- EuCd2 in Imma: DFT (r2SCAN) atomic volume 27.4 Å3/atom
- Mg5PdPt4 in P4/mmm: DFT (r2SCAN) atomic volume 15.5 Å3/atom
- CaAuZn2 in Cmcm: DFT (r2SCAN) atomic volume 19.4 Å3/atom
- Sr2Pd4Al5 in Pnma: DFT (r2SCAN) atomic volume 19.7 Å3/atom
- GdTbCu2O2Te2 in P4mm: DFT (r2SCAN) atomic volume 18.8 Å3/atom
- Sr3MgRu2O9 in P-3m1: DFT (r2SCAN) atomic volume 12.2 Å3/atom
- Rb2YPuO6 in Fm-3m: r²SCAN+U atomic volume 15.7 Å3/atom
- YPSe in P2_1/m: DFT (r2SCAN) atomic volume 21.3 Å3/atom
- YMg14Bi in Amm2: DFT (r2SCAN) atomic volume 23.7 Å3/atom
- Mg3WO6 in Pa-3: DFT (r2SCAN) atomic volume 11.8 Å3/atom
- C11H12N4O8Zn2 in P-1: r²SCAN+rVV10 atomic volume 9.3 Å3/atom
- KMgCrSe3 in P2_1/m: r²SCAN+rVV10 atomic volume 25.0 Å3/atom
- C10H8CuN10 in P2_1/c: r²SCAN+rVV10 atomic volume 10.9 Å3/atom
- MnHf4S8 in R-3m: DFT (r2SCAN) atomic volume 21.0 Å3/atom
- YPt2Si in Pnma: DFT (r2SCAN) atomic volume 17.4 Å3/atom
- Rb2Li2PaTe4 in C2/m: r²SCAN+rVV10 atomic volume 33.7 Å3/atom